Within r2SCAN+D4, the monoclinic Bi₂TeSe₆ (110) surface (space group C2/m, no. 12) is found to have a specific surface energy of 0.1 J m-2.